Crystal & Symmetry & Theory & Remark & Result \\
\hline
X1-Sm$_2$SiO$_5$ & - & r2SCANh & 4f levels left out & calculated band gap E$_g$ 6.34 eV \\
VRuRhIr & Pmmm & r2SCAN meta-GGA & - & mass density 13.70 g cm⁻³; energy above the convex hull of competing phases 17 meV atom⁻¹; E$_{coh}$ 6.26 eV/atom; electronic DOS g(E$_F$) 0.75 per eV per atom \\
Ba$_2$Ru$_2$ZnSb$_4$ & P4/nmm, #129 & r2SCAN meta-GGA & - & mass density 6.87 g cm⁻³; energy above the convex hull of competing phases 94 meV atom⁻¹; E$_{coh}$ 3.75 eV/atom; electronic DOS g(E$_F$) 0.40 per eV per atom \\
ordered Ta$_{0.5}$Nb$_{0.5}$Ir$_3$ & P4/mmm, #123 & the RPA on the bulk modulus (on r2SCAN's orbitals) & - & B$_0$ (RPA) 343 GPa \\